Relaxed structures from a DFT study of a Ge vacancy near the interface of HfO2/SiO2 on Si0.75Ge0.25(001) strained to Si

They can include metastable forms and reference structures, such as a clean host or a free molecule. Learned potentials proposed many of the starting structures, and made any amorphous part.

A periodic cell (Ge21H4Hf33O130Si100, charge -1, net moment 1 μB), relaxed in r2SCAN:
288
Lattice="10.8885 0 0 0 10.8885 0 1.0626 -0.3853 38.1647" pbc="T T T"
O 2.838 2.742 0.091
O 8.366 8.065 0.117
Si 9.506 9.224 0.243
Si 4.061 3.821 0.254
Si 2.055 7.047 0.334
Si 1.616 1.697 0.369
Si 7.241 6.937 0.438
Si 4.172 9.351 0.381
Si 7.525 1.716 0.56
Si 9.192 3.447 0.595
Si 0.285 8.116 1.539
Ge 2.854 0.012 1.577
Si 5.692 2.724 1.629
Ge 8.341 5.331 1.744
Si 3.08 5.458 1.66
Si 8.54 10.853 1.723
Ge 5.7 8.149 1.754
Ge 0.091 2.587 1.904
Si 4.324 1.332 2.964
Ge 1.578 4.149 3.013
Si 9.81 6.765 2.985
Si 1.528 9.513 3.025
Si 6.943 4.038 3.146
Si 4.36 6.753 3.12
Ge 7.17 9.521 3.175
Si 9.8 1.087 3.358
Si 2.938 8.17 4.35
Si 5.647 0.005 4.406
Ge 2.951 2.7 4.376
Si 8.37 2.653 4.448
Si 0.218 5.476 4.413
Si 5.667 5.432 4.516
Ge 8.669 8.151 4.652
Si 0.262 10.575 4.762
Si 1.421 6.997 5.697
Si 1.582 1.347 5.793
Si 6.979 1.349 5.78
Si 4.207 4.144 5.775
Si 9.723 4.097 5.771
Si 7.035 6.813 5.805
Si 4.267 9.547 5.772
Si 10.691 8.617 6.505
Ge 8.392 -0.048 7.132
Si 0.198 2.736 7.136
Ge 5.579 2.748 7.148
Ge 2.797 5.583 7.118
Si 5.644 8.192 7.141
Si 2.943 0.052 7.17
Si 8.393 5.489 7.159
Si 9.725 7.039 8.325
Ge 1.354 9.541 8.291
Si 9.697 1.397 8.5
Si 1.49 4.161 8.506
Ge 6.971 4.154 8.525
Si 4.256 6.86 8.505
Si 6.965 9.565 8.538
Si 4.253 1.403 8.573
Si 11.011 0.016 9.837
Si 11.022 5.603 9.787
Ge 2.826 8.237 9.818
Si 5.646 0.067 9.91
Ge 8.316 2.738 9.928
Si 2.899 2.846 9.862
Si 5.58 5.51 9.905
Si 8.338 8.21 9.866
Si 1.503 1.429 11.071
Si 9.666 4.223 11.18
Si 1.503 6.854 11.249
Si 6.949 6.874 11.228
Si 4.271 9.595 11.2
Si 4.267 4.151 11.319
Si 9.655 9.58 11.289
Si 6.965 1.373 11.368
Ge 2.903 0.154 12.462
Ge 11.01 2.737 12.456
Ge 8.286 5.522 12.645
Si 2.921 5.58 12.643
Si 11.048 8.219 12.627
Si 5.619 2.767 12.724
Ge 5.612 8.23 12.671
Si 8.305 0.006 12.755
Ge 1.52 4.111 13.836
Si 1.595 9.632 13.829
Si 4.244 1.365 14.032
Si 9.733 1.377 14
Si 9.7 6.89 14.037
Si 6.948 4.137 14.118
Si 4.19 6.942 14.138
Ge 6.983 9.553 14.291
Si 0.503 0.222 15.249
Si 2.599 2.539 15.186
Si 10.872 5.246 15.188
Si 8.673 3.004 15.282
Si 3.211 8.805 15.304
Si 5.8 5.787 15.406
Si 5.009 10.449 15.354
Si 8.206 7.867 15.589
O 1.531 1.414 15.713
O 9.773 4.139 15.778
O 7.016 6.784 15.859
H 0.748 5.851 16.301
O 3.031 3.329 16.546
O 8.147 2.226 16.631
O 11.14 10.296 16.669
H 5.244 -0.012 16.765
O 5.103 5.421 16.845
O 2.425 8.689 16.784
O 8.844 8.091 17.105
Si 1.228 9.406 17.631
Si 7.841 2.732 18.133
Si 2.568 3.406 18.088
O 6.446 3.553 18.057
O 1.044 4.002 18.216
Si 5.292 4.67 18.25
O 10.008 5.94 18.162
Si 9.748 7.531 18.334
O 11.173 8.296 18.346
O 9.202 3.491 18.635
O 2.654 1.933 18.732
O 3.802 4.242 18.767
Si 10.478 4.512 18.786
O 1.917 10.296 18.803
O 7.461 1.507 19.102
O 5.924 5.589 19.436
Si 2.035 0.779 19.655
O 8.984 7.768 19.784
O 11.425 1.297 20.044
O 6.648 10.09 20.138
Si 7.514 0.567 20.4
O 10.704 4.737 20.366
O 9.104 0.263 20.62
Si 6.37 5.195 20.945
O 2.898 0.583 21.01
Si 10.373 1.042 21.216
O 7.814 4.539 21.228
Si 9.178 8 21.378
Hf 5.986 8.805 21.456
O 5.269 4.164 21.585
O 6.367 6.664 21.662
O 7.044 1.237 21.789
O 3.237 5.763 21.822
O 10.347 8.957 21.763
Hf 9.703 4.471 21.975
O 10.016 2.424 22.066
O 4.139 8.234 22.052
O 9.302 6.585 22.228
O 7.836 8.577 22.21
O 2.838 3.147 22.317
Si 3.876 4.37 22.344
O 1.539 7.703 22.313
O 11.038 0.287 22.493
Si 3.002 7.188 22.534
O 5.384 10.276 22.728
Hf 3.128 1.035 22.918
O 11.278 4.814 23.303
Hf 0.682 9.238 23.288
O 2.576 9.963 23.442
Hf 7.565 6.633 23.486
Hf 6.565 0.854 23.679
O 4.88 1.948 23.735
O 1.584 1.815 23.889
O 3.829 4.6 24.004
O 6.457 5.004 23.98
Hf 10.426 1.542 24.117
O 8.847 4.864 24.108
O 8.398 1.977 24.164
O 3.333 7.207 24.209
O 5.868 7.609 24.208
Hf 1.835 3.828 24.331
Hf 4.43 9.195 24.285
O 11.45 7.828 24.823
Hf 10.416 6.031 24.891
O 8.715 7.445 24.946
O 10.632 10.604 24.895
O 6.218 10.146 25.041
Hf 5.029 5.917 25.149
O 3.711 0.321 25.228
Hf 7.491 3.603 25.174
O 10.992 3.067 25.42
O 1.368 5.477 25.624
O 6.566 1.669 25.694
Hf 4.527 2.184 25.876
O 2.707 3.008 26.057
O 5.575 4.002 26.09
Hf 2.147 7.31 26.174
O 3.709 8.763 26.191
O 6.692 6.262 26.489
O 3.747 6.013 26.67
O 8.602 9.76 26.682
O 9.781 5.989 26.769
Hf 6.817 -0.252 26.908
Hf 8.293 7.574 26.946
O 1.456 0.767 27.015
O 1.276 9.111 27.035
Hf 10.521 10.414 26.954
O 7.986 3.746 27.066
Hf 3.018 10.461 27.075
O 9.922 1.445 27.198
Hf 0.935 2.707 27.323
O 4.687 0.883 27.514
O 6.488 8.816 27.717
Hf 6.504 4.905 28.059
O 1.94 6.895 28.235
O 9.965 7.931 28.189
O 7.261 1.126 28.342
O 10.383 3.906 28.364
Hf 8.871 2.485 28.545
O 2.237 3.779 28.483
O 4.902 3.663 28.624
Hf 3.374 5.462 28.663
O 8.017 6.161 28.715
Hf 9.95 5.844 28.922
O 5.218 6.384 29.009
O 2.768 9.711 29.038
O 10.617 10.323 29.035
Hf 0.826 8.498 29.148
Hf 5.595 1.868 29.372
O 0.918 1.86 29.514
O 7.298 3.458 29.57
Hf 5.763 8.324 29.555
O 5.41 10.483 29.827
O 3.722 1.499 30.055
O 11.066 6.919 30.277
O 9.271 1.861 30.433
Hf 2.352 2.96 30.371
O 2.899 5.096 30.546
O 7.377 8.197 30.533
Hf 3.606 10.356 30.693
Hf 10.897 0.475 30.752
O 9.541 4.643 30.916
O 4.406 8.465 31.053
O 0.908 9.345 31.053
O 5.852 2.48 31.404
Hf 7.929 3.226 31.569
O 1.94 0.841 31.766
O 1.056 3.669 31.832
Si 10.576 4.484 32.142
Si 7.712 8.389 32.105
O 3.511 3.366 32.235
O 7.064 4.909 32.232
Hf 11.166 7.855 32.327
O 9.882 0.08 32.441
O 2.397 7.193 32.424
O 9.173 7.824 32.356
O 7.467 9.936 32.48
Hf 2.518 5.166 32.64
Si 4.834 2.575 32.685
O 7.812 1.687 32.795
O 11.238 5.799 32.794
O 6.504 7.572 32.92
O 3.195 9.816 32.86
O 4.254 1.086 33.026
Si 8.412 0.228 33.099
O 4.727 5.927 33.108
Hf 4.054 7.935 33.134
Si 2.736 0.455 33.16
O 9.757 3.575 33.246
Si 6.378 5.918 33.259
O 5.449 3.273 34.021
O 11.183 8.707 34.108
O 1.919 0.758 34.479
O 2.455 5.18 34.593
O 8.275 0.036 34.717
O 7.196 5.808 34.662
Si 9.986 3.409 34.916
O 3.414 7.599 34.979
O 11.521 2.866 35.228
O 8.803 2.464 35.438
O 9.258 7.438 35.397
O 3.499 2.495 35.486
O 9.634 4.881 35.467
Si 10.751 8.115 35.548
Si 1.962 1.93 35.619
Si 5.128 2.751 35.558
Si 8.484 6.034 35.648
Si 2.445 6.432 35.622
O 6.215 1.523 35.689
Si 7.829 1.193 35.759
O 11.819 6.945 35.868
O 5.453 3.746 36.802
O 10.822 9.178 36.797
O 1.863 1.241 37.075
O 2.867 5.878 37.082
O 7.847 5.975 37.133
O 8.168 0.711 37.248
H 5.892 9.543 37.34
H 10.796 3.424 37.43
O 4.161 7.836 38.032

A periodic cell (Ge21H4Hf33O130Si100, charge -1, net moment 1 μB), relaxed in r2SCAN:
288
Lattice="10.8885 0 0 0 10.8885 0 1.0626 -0.3853 38.1647" pbc="T T T"
O 2.835 2.802 0.063
O 8.306 8.122 0.121
Si 4.058 3.875 0.241
Si 9.47 9.259 0.22
Si 1.606 1.769 0.345
Si 2.021 7.067 0.313
Si 4.122 9.381 0.302
Si 7.192 6.976 0.421
Si 7.498 1.779 0.515
Si 9.153 3.527 0.514
Ge 2.866 0.075 1.515
Si 0.254 8.139 1.498
Si 5.679 2.77 1.629
Si 8.509 0.034 1.668
Ge 8.288 5.357 1.716
Si 3.077 5.507 1.666
Ge 5.61 8.179 1.702
Ge 0.079 2.739 1.822
Si 9.792 6.755 2.918
Si 1.553 9.555 2.926
Si 4.307 1.376 2.964
Ge 1.573 4.22 3.046
Ge 7.054 9.606 3.045
Si 9.763 1.259 3.224
Si 6.913 4.082 3.162
Si 4.323 6.801 3.157
Si 5.617 0.033 4.419
Ge 2.936 2.727 4.401
Si 0.195 5.559 4.445
Ge 8.493 8.143 4.388
Si 2.865 8.218 4.375
Si 8.356 2.71 4.465
Si 0.282 10.781 4.486
Si 5.658 5.477 4.551
Si 1.59 1.327 5.827
Si 7.043 1.3 5.786
Si 9.742 4.13 5.798
Si 4.196 4.172 5.813
Si 7.078 6.836 5.844
Si 1.226 7.205 5.758
Si 10.159 9.134 5.83
Si 4.247 9.548 5.793
Ge 2.722 5.667 7.13
Ge 8.547 10.7 7.113
Si 0.209 2.729 7.155
Ge 5.607 2.713 7.166
Si 8.509 5.573 7.222
Si 5.655 8.195 7.161
Si 2.841 10.806 7.234
Ge 1.236 9.248 8.393
Si 9.756 1.333 8.517
Si 1.522 4.14 8.534
Ge 7.03 4.16 8.514
Si 4.269 6.848 8.533
Si 4.241 1.324 8.557
Si 9.911 7.007 8.559
Si 7.037 9.52 8.552
Si 11.056 -0.058 9.877
Si 5.689 0.028 9.904
Ge 8.353 2.692 9.917
Si 2.94 2.798 9.867
Si 5.612 5.475 9.911
Si 11.083 5.49 9.937
Ge 2.89 8.213 9.916
Si 8.387 8.174 9.938
Si 1.548 1.374 11.088
Si 9.697 4.12 11.249
Si 4.35 9.559 11.248
Si 4.304 4.109 11.333
Si 1.574 6.801 11.329
Si 6.98 6.826 11.26
Si 6.995 1.343 11.374
Si 9.684 9.56 11.354
Ge 2.959 0.115 12.489
Ge 11.052 2.649 12.505
Si 5.655 2.729 12.742
Si 2.976 5.521 12.701
Ge 8.321 5.467 12.671
Ge 5.666 8.188 12.717
Si 11.089 8.18 12.668
Si 8.324 -0.019 12.795
Ge 1.552 4.054 13.867
Si 1.641 9.597 13.859
Si 4.284 1.33 14.065
Si 9.766 1.326 14.05
Si 6.978 4.098 14.146
Si 9.734 6.844 14.061
Si 4.235 6.907 14.176
Ge 7.019 9.515 14.332
Si 2.632 2.494 15.22
Si 10.908 5.203 15.212
Si 0.542 0.177 15.285
Si 8.706 2.97 15.309
Si 3.25 8.766 15.338
Si 5.84 5.755 15.435
Si 5.045 10.412 15.388
Si 8.244 7.827 15.612
O 1.57 1.365 15.757
O 9.807 4.102 15.811
O 7.063 6.739 15.902
H 0.789 5.811 16.322
O 3.064 3.294 16.575
O 8.165 2.2 16.657
O 11.174 10.244 16.699
H 5.278 -0.048 16.8
O 2.465 8.648 16.82
O 5.12 5.394 16.864
O 8.89 8.07 17.121
Si 1.264 9.361 17.663
Si 2.592 3.376 18.113
O 6.47 3.541 18.084
Si 7.859 2.711 18.154
O 1.067 3.969 18.239
O 10.029 5.907 18.174
Si 5.309 4.649 18.269
Si 9.781 7.499 18.351
O 11.211 8.253 18.383
O 9.225 3.459 18.663
O 2.681 1.904 18.757
O 3.822 4.218 18.793
Si 10.501 4.483 18.801
O 1.947 10.262 18.833
O 7.467 1.487 19.117
O 5.934 5.579 19.45
Si 2.054 0.75 19.674
O 9.003 7.739 19.795
O 11.441 1.271 20.05
O 6.66 10.069 20.146
Si 7.526 0.546 20.41
O 10.724 4.721 20.381
O 9.117 0.244 20.627
O 2.91 0.562 21.034
Si 6.375 5.182 20.957
Si 10.385 1.026 21.22
O 7.821 4.53 21.242
Si 9.19 7.984 21.386
Hf 5.992 8.79 21.464
O 5.275 4.15 21.596
O 6.37 6.651 21.673
O 7.057 1.217 21.799
O 3.242 5.752 21.827
O 10.352 8.949 21.768
Hf 9.711 4.458 21.98
O 10.025 2.409 22.068
O 4.141 8.225 22.053
O 9.316 6.573 22.243
O 7.845 8.559 22.214
O 2.84 3.136 22.326
Si 3.88 4.358 22.35
O 1.541 7.691 22.317
O 11.049 0.277 22.5
Si 3.005 7.178 22.535
O 5.392 10.265 22.734
Hf 3.132 1.026 22.937
O 11.282 4.806 23.309
Hf 0.686 9.229 23.292
Hf 7.572 6.624 23.489
O 2.581 9.949 23.453
Hf 6.569 0.844 23.686
O 4.889 1.945 23.738
O 1.585 1.809 23.9
O 3.832 4.59 24.01
O 6.46 4.997 23.983
Hf 10.428 1.535 24.118
O 8.85 4.856 24.116
O 8.4 1.972 24.167
O 3.337 7.197 24.211
O 5.872 7.603 24.207
Hf 1.837 3.822 24.335
Hf 4.434 9.185 24.285
O 11.452 7.822 24.826
Hf 10.419 6.026 24.893
O 8.717 7.443 24.948
O 10.627 10.597 24.897
O 6.214 10.141 25.049
Hf 5.03 5.913 25.148
O 3.709 0.327 25.224
Hf 7.495 3.598 25.174
O 10.991 3.064 25.422
O 1.369 5.473 25.628
O 6.569 1.665 25.701
Hf 4.53 2.187 25.876
O 2.708 3.005 26.062
O 5.578 4.002 26.095
Hf 2.148 7.309 26.173
O 3.707 8.763 26.19
O 6.69 6.265 26.488
O 3.749 6.013 26.67
O 8.595 9.761 26.683
O 9.781 5.989 26.769
Hf 6.812 -0.249 26.913
Hf 8.29 7.577 26.944
O 1.449 0.767 27.012
O 1.274 9.112 27.032
Hf 10.515 10.412 26.953
O 7.987 3.749 27.066
Hf 3.014 10.464 27.067
O 9.916 1.444 27.197
Hf 0.932 2.707 27.321
O 4.683 0.885 27.513
O 6.481 8.816 27.717
Hf 6.502 4.908 28.056
O 1.938 6.897 28.233
O 9.965 7.939 28.181
O 7.257 1.128 28.349
O 10.381 3.907 28.361
Hf 8.869 2.488 28.541
O 2.232 3.783 28.481
O 4.897 3.667 28.622
Hf 3.372 5.462 28.658
O 8.016 6.165 28.71
Hf 9.948 5.848 28.915
O 5.216 6.385 29.009
O 2.765 9.715 29.031
O 10.612 10.326 29.036
Hf 0.826 8.504 29.143
Hf 5.589 1.873 29.369
O 0.914 1.861 29.509
Hf 5.752 8.327 29.55
O 7.293 3.463 29.564
O 5.402 10.487 29.826
O 3.717 1.505 30.053
O 11.062 6.929 30.273
O 9.27 1.873 30.432
Hf 2.345 2.965 30.367
O 2.892 5.105 30.541
O 7.369 8.199 30.523
Hf 10.891 0.482 30.749
Hf 3.597 10.361 30.687
O 9.531 4.66 30.897
O 4.392 8.47 31.048
O 0.909 9.355 31.049
O 5.84 2.5 31.398
Hf 7.92 3.239 31.56
O 1.936 0.852 31.763
O 1.042 3.68 31.819
Si 10.564 4.498 32.123
Si 7.7 8.397 32.094
O 3.494 3.375 32.231
O 7.056 4.926 32.218
Hf 11.155 7.865 32.314
O 9.87 0.087 32.437
O 2.383 7.207 32.418
O 9.162 7.836 32.351
O 7.454 9.945 32.463
Hf 2.504 5.178 32.629
Si 4.824 2.595 32.678
O 7.796 1.696 32.78
O 11.224 5.809 32.784
O 6.488 7.585 32.908
O 3.196 9.832 32.859
O 4.252 1.107 33.031
Si 8.396 0.238 33.084
O 4.711 5.938 33.093
Hf 4.041 7.946 33.127
Si 2.737 0.472 33.155
O 9.734 3.588 33.219
Si 6.361 5.93 33.243
O 5.437 3.312 34.006
O 11.179 8.717 34.096
O 1.916 0.78 34.471
O 2.434 5.191 34.583
O 8.245 0.051 34.703
O 7.173 5.827 34.65
Si 9.963 3.427 34.889
O 3.402 7.603 34.973
O 11.499 2.886 35.197
O 8.776 2.485 35.409
O 9.613 4.902 35.433
O 9.244 7.455 35.383
O 3.481 2.543 35.469
Si 5.109 2.794 35.543
Si 10.739 8.129 35.533
Si 1.947 1.966 35.596
Si 8.466 6.054 35.627
Si 2.43 6.439 35.615
Si 7.793 1.221 35.727
O 6.181 1.552 35.662
O 11.807 6.963 35.871
O 5.454 3.787 36.786
O 10.794 9.199 36.776
O 1.849 1.289 37.057
O 2.853 5.871 37.072
O 7.832 5.998 37.114
O 8.116 0.752 37.223
H 10.715 3.549 37.349
H 5.861 9.524 37.25
O 4.074 7.89 37.986

A periodic cell (Ge21H4Hf33O130Si100), relaxed in r2SCAN:
288
Lattice="10.8885 0 0 0 10.8885 0 1.0626 -0.3853 38.1647" pbc="T T T"
O 2.841 2.804 0.079
O 8.306 8.139 0.139
Si 4.062 3.88 0.228
Si 9.474 9.272 0.206
Si 1.604 1.776 0.332
Si 2.022 7.067 0.299
Si 4.12 9.39 0.288
Si 7.196 6.985 0.408
Si 7.501 1.795 0.496
Si 9.156 3.548 0.496
Ge 2.864 0.082 1.505
Si 0.257 8.146 1.484
Si 5.684 2.78 1.623
Si 8.509 0.054 1.654
Ge 8.29 5.369 1.71
Si 3.087 5.511 1.656
Ge 5.61 8.187 1.684
Ge 0.079 2.758 1.803
Si 4.306 1.38 2.95
Si 9.799 6.767 2.908
Si 1.552 9.557 2.912
Ge 1.58 4.225 3.032
Ge 7.041 9.626 3.021
Si 4.338 6.803 3.141
Si 9.756 1.291 3.202
Si 6.916 4.094 3.153
Si 2.877 8.216 4.348
Si 5.607 0.043 4.415
Ge 2.939 2.725 4.396
Si 0.201 5.561 4.432
Ge 8.472 8.152 4.356
Si 0.273 10.81 4.447
Si 8.355 2.731 4.463
Si 5.67 5.483 4.551
Si 1.278 7.174 5.736
Si 1.57 1.327 5.817
Si 7.033 1.318 5.772
Si 9.756 4.145 5.797
Si 4.208 4.167 5.801
Si 7.089 6.854 5.842
Si 10.092 9.214 5.775
Si 4.242 9.533 5.782
Ge 2.739 5.649 7.123
Ge 8.523 10.723 7.1
Si 0.207 2.733 7.159
Ge 5.608 2.718 7.164
Si 8.573 5.639 7.213
Si 5.654 8.196 7.165
Si 2.784 10.752 7.204
Si 9.736 1.343 8.51
Si 1.529 4.136 8.533
Ge 7.059 4.19 8.517
Si 4.277 6.832 8.529
Ge 1.178 9.193 8.542
Si 7.036 9.525 8.549
Si 4.213 1.294 8.553
Si 10.008 7.09 8.646
Si 5.681 0.022 9.902
Si 10.983 -0.049 9.919
Ge 8.347 2.696 9.922
Si 2.937 2.786 9.866
Si 5.619 5.471 9.918
Si 11.114 5.477 9.969
Ge 2.899 8.151 9.957
Si 8.386 8.202 9.964
Si 1.552 1.358 11.087
Si 4.307 4.095 11.336
Si 9.689 4.118 11.258
Si 6.986 6.816 11.269
Si 4.347 9.559 11.253
Si 6.984 1.342 11.377
Si 1.582 6.771 11.383
Si 9.655 9.564 11.41
Ge 2.953 0.104 12.499
Ge 11.045 2.635 12.504
Si 2.991 5.495 12.73
Ge 8.321 5.46 12.689
Ge 5.665 8.182 12.722
Si 11.086 8.172 12.688
Si 8.299 -0.01 12.827
Si 5.652 2.722 12.752
Ge 1.55 4.029 13.871
Si 1.638 9.588 13.869
Si 4.28 1.321 14.073
Si 9.762 1.323 14.061
Si 9.735 6.836 14.077
Si 6.973 4.09 14.159
Si 4.241 6.899 14.188
Ge 7.006 9.508 14.351
Si 2.628 2.481 15.236
Si 10.913 5.192 15.221
Si 0.536 0.164 15.297
Si 8.704 2.963 15.324
Si 3.244 8.757 15.35
Si 5.034 10.405 15.404
Si 5.837 5.748 15.452
Si 8.245 7.82 15.628
O 1.568 1.348 15.758
O 9.806 4.097 15.807
O 7.067 6.727 15.9
H 0.814 5.793 16.318
O 3.055 3.293 16.575
O 8.168 2.184 16.66
O 11.167 10.225 16.698
H 5.271 -0.048 16.811
O 2.456 8.635 16.82
O 5.106 5.398 16.869
O 8.892 8.07 17.123
Si 1.259 9.352 17.675
O 6.466 3.539 18.046
Si 2.585 3.37 18.121
Si 7.851 2.706 18.159
O 1.06 3.964 18.233
O 10.028 5.9 18.155
Si 5.306 4.642 18.275
Si 9.777 7.489 18.362
O 11.209 8.241 18.385
O 2.675 1.893 18.746
O 9.217 3.459 18.653
O 3.818 4.21 18.792
Si 10.494 4.48 18.806
O 1.947 10.26 18.827
O 7.444 1.49 19.119
O 5.941 5.566 19.447
Si 2.053 0.747 19.681
O 8.995 7.727 19.793
O 11.44 1.267 20.047
O 6.655 10.065 20.141
Si 7.52 0.54 20.411
O 10.717 4.727 20.378
O 9.115 0.248 20.604
O 2.912 0.558 21.032
Si 6.378 5.18 20.962
Si 10.379 1.025 21.216
O 7.823 4.523 21.236
Si 9.188 7.983 21.387
Hf 5.989 8.792 21.471
O 5.275 4.149 21.592
O 6.374 6.652 21.667
O 10.358 8.946 21.746
O 7.06 1.209 21.8
O 3.242 5.748 21.823
Hf 9.709 4.456 21.987
O 4.138 8.222 22.041
O 10.021 2.41 22.059
O 9.314 6.572 22.241
O 7.847 8.563 22.214
O 2.843 3.132 22.322
Si 3.88 4.355 22.349
O 1.539 7.687 22.312
O 11.035 0.273 22.496
Si 3.004 7.175 22.53
O 5.383 10.269 22.734
Hf 3.136 1.024 22.942
O 11.283 4.805 23.304
Hf 0.684 9.225 23.285
O 2.575 9.946 23.448
Hf 7.572 6.628 23.492
Hf 6.568 0.843 23.69
O 4.891 1.948 23.739
O 1.582 1.805 23.892
O 3.831 4.589 24.008
O 6.46 5 23.978
Hf 10.426 1.532 24.117
O 8.85 4.856 24.11
O 8.399 1.973 24.163
O 3.337 7.198 24.205
O 5.87 7.607 24.198
Hf 1.836 3.82 24.332
Hf 4.429 9.185 24.285
O 11.451 7.82 24.82
Hf 10.419 6.024 24.892
O 8.719 7.444 24.946
O 10.627 10.594 24.894
O 6.21 10.14 25.049
Hf 5.029 5.914 25.143
O 3.706 0.327 25.216
Hf 7.493 3.598 25.171
O 10.99 3.064 25.417
O 1.369 5.471 25.625
O 6.57 1.664 25.701
Hf 4.53 2.19 25.876
O 2.706 3.003 26.058
O 5.577 4.003 26.09
Hf 2.146 7.308 26.169
O 3.705 8.763 26.188
O 6.689 6.265 26.482
O 3.749 6.014 26.667
O 8.593 9.761 26.68
O 9.78 5.988 26.767
Hf 6.81 -0.252 26.913
Hf 8.289 7.578 26.942
Hf 10.512 10.412 26.949
O 1.446 0.767 27.01
O 1.271 9.112 27.027
O 7.985 3.749 27.063
Hf 3.011 10.466 27.062
O 9.914 1.444 27.192
Hf 0.929 2.707 27.316
O 4.68 0.885 27.51
O 6.482 8.811 27.715
Hf 6.5 4.909 28.051
O 1.932 6.894 28.229
O 9.964 7.938 28.178
O 7.255 1.126 28.348
O 10.379 3.906 28.36
Hf 8.866 2.487 28.535
O 2.231 3.782 28.479
O 4.895 3.664 28.616
Hf 3.369 5.463 28.653
O 8.014 6.164 28.706
Hf 9.947 5.848 28.909
O 5.214 6.383 29.006
O 2.762 9.712 29.024
O 10.61 10.326 29.034
Hf 0.825 8.505 29.136
Hf 5.586 1.873 29.362
O 0.913 1.86 29.509
Hf 5.753 8.324 29.546
O 7.289 3.462 29.561
O 5.397 10.481 29.819
O 3.717 1.502 30.055
O 11.057 6.932 30.274
O 9.266 1.872 30.431
Hf 2.345 2.964 30.362
O 2.89 5.107 30.539
O 7.371 8.201 30.523
Hf 10.889 0.483 30.744
Hf 3.593 10.357 30.679
O 9.529 4.659 30.896
O 4.392 8.466 31.047
O 0.914 9.356 31.045
O 5.842 2.497 31.396
Hf 7.918 3.238 31.551
O 1.936 0.853 31.764
O 1.043 3.682 31.817
Si 10.565 4.499 32.117
Si 7.699 8.401 32.092
O 3.494 3.377 32.23
O 7.059 4.925 32.221
Hf 11.154 7.865 32.3
O 9.871 0.085 32.435
O 2.382 7.208 32.418
O 9.161 7.842 32.359
O 7.45 9.949 32.465
Hf 2.503 5.18 32.619
Si 4.824 2.597 32.672
O 7.799 1.702 32.788
O 11.222 5.81 32.782
O 6.488 7.587 32.908
O 3.201 9.834 32.86
O 4.253 1.114 33.044
Si 8.397 0.24 33.079
O 4.711 5.939 33.094
Hf 4.043 7.948 33.117
Si 2.739 0.473 33.151
O 9.74 3.589 33.219
Si 6.361 5.933 33.239
O 5.436 3.317 34.003
O 11.19 8.713 34.093
O 1.92 0.782 34.472
O 2.427 5.19 34.581
O 8.25 0.053 34.702
O 7.174 5.831 34.651
Si 9.965 3.431 34.88
O 3.407 7.604 34.975
O 11.498 2.889 35.206
O 8.781 2.491 35.419
O 9.617 4.904 35.435
O 9.251 7.46 35.394
O 3.482 2.548 35.483
Si 5.11 2.797 35.532
Si 10.748 8.13 35.524
Si 1.948 1.971 35.587
Si 8.47 6.057 35.616
Si 2.433 6.441 35.604
Si 7.794 1.227 35.714
O 6.183 1.558 35.664
O 11.815 6.972 35.893
O 5.456 3.79 36.783
O 10.795 9.208 36.772
O 1.847 1.294 37.056
O 2.86 5.868 37.068
O 7.841 6.001 37.112
O 8.111 0.759 37.219
H 5.86 9.536 37.242
H 10.727 3.59 37.343
O 4.072 7.897 37.989
